Calculated properties

- KNi3Te3 in Immm: r²SCAN+rVV10 ρ_calc 5.78 g cm⁻³, E_compound − E_competing phases 48 meV per atom, E_coh 3.67 eV per atom, DOS at EF 0.44 per eV per atom
- BeIrSi in Pnma: r2SCAN ρ_calc 10.60 g cm⁻³, E_coh 5.78 eV per atom, DOS at EF 0.159 per eV per atom
- In2O7SrTa2 in I4/mmm: r²SCAN+rVV10 ρ_calc 7.31 g cm⁻³, E_compound − E_competing phases 150 meV per atom, E_coh 6.28 eV per atom
- CaF2 in Fm-3m: r2SCAN ρ_calc 3.22 g cm⁻³, E_compound − E_competing phases -1389 meV per atom, E_coh 5.53 eV per atom; vs expt.: density 3.18 g/cm³ (cubic, 293 K), cohesive energy 1548 kJ/mol (enthalpy of atomization)
- perovskite LaO3Pd: r2SCAN ρ_calc 7.49 g cm⁻³, E_compound − E_competing phases 41 meV per atom, E_coh 5.46 eV per atom, DOS at EF 0.35 per eV per atom
- LuNi4Sn in F-43m: PBE ρ_calc 10.19 g cm⁻³, E_compound − E_competing phases 3 meV per atom, E_coh 4.79 eV per atom, DOS at EF 0.79 per eV per atom
- Cu2O3Sr in Cmmm: r²SCAN+rVV10 ρ_calc 5.60 g cm⁻³, E_compound − E_competing phases 7 meV per atom, E_coh 4.71 eV per atom
- cotunnite-type Br2Pb: r2SCAN ρ_calc 6.44 g cm⁻³, E_coh 2.89 eV per atom; vs expt.: density 6.67 g/cm³, cohesive energy 166.3 kcal/mol
- PdSn4 in Ccce: PBE ρ_calc 7.75 g cm⁻³, E_compound − E_competing phases -3 meV per atom, E_coh 3.51 eV per atom, DOS at EF 0.37 per eV per atom
- AgI in I4/mmm: r²SCAN+rVV10 ρ_calc 6.36 g cm⁻³, E_compound − E_competing phases 49 meV per atom, E_coh 2.53 eV per atom; vs expt.: AgI (iodyrite, P63mc): density 5.68 g/cm³; AgI (phase not stated): cohesive energy 109 kcal/mol (four-coordinate structure)
- Ba2BiCuO6 in Fm-3m: r2SCAN ρ_calc 7.69 g cm⁻³, E_coh 4.50 eV per atom, DOS at EF 0.09 per eV per atom
- CsCuZrSe3 in Cmcm: r2SCAN ρ_calc 5.37 g cm⁻³, E_compound − E_competing phases -76 meV per atom, E_coh 4.32 eV per atom
- Au2Cs4Pd in I-42d: PBE ρ_calc 5.27 g cm⁻³, E_compound − E_competing phases 21 meV per atom, E_coh 1.97 eV per atom
- CsP2 in R-3m, non-spin-polarized: r2SCAN ρ_calc 3.18 g cm⁻³, E_coh 2.98 eV per atom, DOS at EF 0.94 per eV per atom
- CuNi5P in P4/mmm: PBE ρ_calc 8.02 g cm⁻³, E_compound − E_competing phases 46 meV per atom, E_coh 4.61 eV per atom, DOS at EF 0.93 per eV per atom
- HgTa in Pm-3m, non-spin-polarized: r2SCAN ρ_calc 16.90 g cm⁻³, E_coh 3.59 eV per atom, DOS at EF 0.97 per eV per atom
- Be2MnPt in Fm-3m: r2SCAN ρ_calc 10.08 g cm⁻³, E_coh 4.70 eV per atom, DOS at EF 0.268 per eV per atom
- Sr4Ni2V2O11 in R-3m: r²SCAN+U ρ_calc 4.92 g cm⁻³, E_compound − E_competing phases 53 meV per atom
- CaO3Ti in R-3: r²SCAN+U ρ_calc 3.72 g cm⁻³; vs expt.: CaO3Ti (orthorhombic phase II, Pnma): density 4.1 g/cm³ (298 K)
- PrScSi in I4/mmm: PBE ρ_calc 4.77 g cm⁻³, DOS at EF 0.92 per eV per atom
- MnNaO4Rb2 in P2_1/m: PBE ρ_calc 3.56 g cm⁻³, E_compound − E_competing phases -62 meV per atom, E_coh 4.11 eV per atom
- F3LiPb in P6_3mc: r²SCAN+rVV10 ρ_calc 7.53 g cm⁻³, E_compound − E_competing phases 18 meV per atom, E_coh 4.29 eV per atom
- Co2Si2TiW in I-42d, non-spin-polarized: r2SCAN ρ_calc 8.07 g cm⁻³, E_coh 5.77 eV per atom
- lepidocrocite-type HO2V in Cmc2_1: r²SCAN+U+rVV10 ρ_calc 3.78 g cm⁻³, E_compound − E_competing phases 16 meV per atom; vs expt.: HO2V (montroseite, Pnma): density 4 g/cm³
- Ba(OH)Cl in Pnma: r²SCAN+rVV10 ρ_calc 4.44 g cm⁻³, E_compound − E_competing phases -32 meV per atom, E_coh 4.59 eV per atom
- Co2MnNPd in P4/mmm: r2SCAN ρ_calc 8.56 g cm⁻³, E_compound − E_competing phases 30 meV per atom, E_coh 4.54 eV per atom, DOS at EF 0.50 per eV per atom
- I4MnPb in P2/m: r²SCAN+U+rVV10 ρ_calc 5.57 g cm⁻³, E_compound − E_competing phases 19 meV per atom
- NaSr2IO6 in P21/c: r2SCAN ρ_calc 5.14 g cm⁻³, E_compound − E_competing phases -56 meV per atom, E_coh 4.28 eV per atom
- Ba2ZnWO6 in Fm-3m: r2SCAN ρ_calc 7.67 g cm⁻³, E_compound − E_competing phases -18 meV per atom
- Ti2Sb in I4/mmm: r2SCAN ρ_calc 6.36 g cm⁻³, E_compound − E_competing phases -24 meV per atom, E_coh 4.52 eV per atom, DOS at EF 0.73 per eV per atom
- B4Co4Lu in P4_2/n: r2SCAN ρ_calc 8.54 g cm⁻³, E_compound − E_competing phases -9 meV per atom, DOS at EF 0.26 per eV per atom
- o-HfO2 in Pca2_1: r2SCAN ρ_calc 10.47 g cm⁻³, E_coh 7.80 eV per atom; vs expt.: HfO2 (phase not stated): density 10.108 g/cm³ (X-ray diffraction), cohesive energy 7.815 eV per atom (heats of formation)